Calculated properties

clean (110) surface of tungsten, surface W atom (bonded to 10 W, and to C of the adsorbate; level with the adsorbate-free surface's top heavy atom; one of 4 alike) beside reacted CF3 (split into CF (on W) and 2 × F (on W)), coverage 0.88 × 10¹⁴ cm⁻²
functional: RPBE ΔSCF on r2SCAN+rVV10 geometries
remark: its lab check passed, but had no case like this; other products may be lower
W 4f7/2 binding energy (referenced to the Fermi level, calibrated to one measured line): 31.17 eV
ΔE$_B$(W 4f7/2) relative to the substrate line: -0.23 eV